- monoclinic HfO2 (P21/c), S on O's site next to W on Hf's site, charge 0, spin 1, on the O site with 3 Hf at a mean 2.08 Å, about C1 symmetry: DD-PBE0 on HSE06 geometries total spin population on the Hf atoms 0.08 electrons, total spin population on the O atoms 0.39 electrons, total spin population on the S atoms 0.06 electrons, total spin population on the W atoms 1.47 electrons